Calculated properties

Formula, Symmetry, Method, Result
MgZn4Al, Immm, r2SCAN meta-GGA, formation energy from the elements 0.02 eV atom⁻¹
Rb2KRhF6, Fm-3m, r2SCAN meta-GGA, ΔE(VB1–VB2) 0.00 eV
LiSrLaO3, Pnma, r2SCAN meta-GGA, effective mass of holes in the c direction 2.8 mₑ; m_h* (∥ a) 3.2 mₑ; hole eff. mass (b direction) 5.6 mₑ
Mn8Ge, Fmmm, r2SCAN meta-GGA, NN Mn–Mn separation 2.64 Å; Mn–Ge nearest-neighbor distance 2.67 Å
Li3Fe2O6, C2/m, r2SCAN+U, Fe 3d projected DOS at the Fermi level (states/eV per Fe atom) 0.086; O 2p projected DOS at the Fermi level (states/eV per O atom) 0.066
Rb2SrCr3H12, R-3m, r2SCAN meta-GGA, total magnetic moment per atom 0.00 Bohr magnetons per atom
CuMnS4, P2_1/c, r2SCAN meta-GGA, G-modulus 39.2 GPa; elastic modulus (E) 100 GPa; Poisson ratio (ν) 0.28; volumetric mass density 3.98 g cm⁻³; bulk modulus −V(∂P/∂V) 74.9 GPa; elastic anisotropy index Aᵁ 0.15
KHgAlF6, P-31c, r2SCAN meta-GGA, ΔE(VB1–VB2) 0.00 eV